Calculations on the etch step (*Ge)SiH2F + HCl(g) → *GeH + SiH2ClF(g) (HCl breaking the last Si-Ge back bond) on hydrogen-terminated germanium (111) with one Ge-H bond per top-layer atom (in-plane cell area of 1.25 nm²) with transition-state theory on r2SCAN+rVV10 (remark: this method missed its lab check on barriers) yield a log10 of the rate of crossing the barrier in s⁻¹ (from the gas at 1 Torr, per free site, 25 °C) of -12.6, a log10 of the rate of crossing the barrier in s⁻¹ (from the gas at 1 Torr, per free site, 250 °C) of -6.2, a log10 of the rate of crossing the barrier in s⁻¹ (from the gas at 1 Torr, per free site, 600 °C) of -2.7, a log10 of the rate constant of crossing the barrier in s⁻¹ (from the adsorbed state, 25 °C) of -6.6 and a log10 of the rate constant of crossing the barrier in s⁻¹ (from the adsorbed state, 250 °C) of 1.0.
With transition-state theory on HSE06-D3(BJ)//r2SCAN+rVV10, we obtain for the ligand transfer F* + SnCl4 → Cl* + SnFCl3, which hands Cl to a top Al atom (originally bonded to 3 O and 3 F) on fluorinated α-Al2O3(0001), with 15.3 F per nm² (1.37 nm² cell) (remark: r2SCAN+rVV10 missed its lab check on barriers; a lower path may exist; a surface atom is also pulled from its site; the products lie above the transition state) a log10 of the rate of crossing the barrier in s⁻¹ (from the gas at 1 Torr, per free site, 150 °C) of -26.4, a log10 of the rate of crossing the barrier in s⁻¹ (from the gas at 1 Torr, per free site, 250 °C) of -21.0, a log10 of the rate of crossing the barrier in s⁻¹ (from the gas at 1 Torr, per free site, 350 °C) of -17.3, a log10 of the rate constant of crossing the barrier in s⁻¹ (from the adsorbed state, 150 °C) of -20.5, a log10 of the rate constant of crossing the barrier in s⁻¹ (from the adsorbed state, 250 °C) of -14.1 and a log10 of the rate constant of crossing the barrier in s⁻¹ (from the adsorbed state, 350 °C) of -9.8.
With transition-state theory on HSE06-D3(BJ)//r2SCAN+rVV10, we obtain for the reaction AsH3(g) → AsH2* + H* (dissociative adsorption; AsH2 goes to the In atom and H to the P atom) at two bonded surface atoms (bare In and bare P) on bare InP(111)A-(2×2) (surface supercell of 1.80 nm²) (remark: r2SCAN+rVV10 missed its lab check on barriers) a log10 of the rate of crossing the barrier in s⁻¹ (from the gas at 1 Torr, per free site, 400 °C) of -0.3, a log10 of the rate of crossing the barrier in s⁻¹ (from the gas at 1 Torr, per free site, 550 °C) of 0.3, a log10 of the rate of crossing the barrier in s⁻¹ (from the gas at 1 Torr, per free site, 700 °C) of 0.7, a log10 of the rate constant of crossing the barrier in s⁻¹ (from the adsorbed state, 400 °C) of 6.1, a log10 of the rate constant of crossing the barrier in s⁻¹ (from the adsorbed state, 550 °C) of 7.2 and a log10 of the rate constant of crossing the barrier in s⁻¹ (from the adsorbed state, 700 °C) of 8.0.
With transition-state theory on RPBE//r2SCAN+rVV10, we obtain for the etch step (*O)3Si(OH) + HCl(g) → (*O)2SiCl(OH) + *OH (HCl breaking the Si-O back bond) on α-quartz SiO₂(101̄0) with 7.6 × 10¹⁴ vicinal silanols cm⁻² (in-plane cell area of 1.31 nm²) (remark: r2SCAN+rVV10 missed its lab check on barriers) a log10 of the rate of crossing the barrier in s⁻¹ (from the gas at 1 Torr, per free site, 25 °C) of -41.1, a log10 of the rate of crossing the barrier in s⁻¹ (from the gas at 1 Torr, per free site, 250 °C) of -22.4 and a log10 of the rate of crossing the barrier in s⁻¹ (from the gas at 1 Torr, per free site, 600 °C) of -12.4.